initially bare Ni(110), after adsorbing 11.8 H per nm², 0.68 nm² cell by rev-vdW-DF2//r2SCAN+rVV10 (remark: its electronic state is in doubt; r2SCAN+rVV10 missed its lab check on level shifts) => work function 4.93 eV, change in work function from the unmodified surface 0.15 eV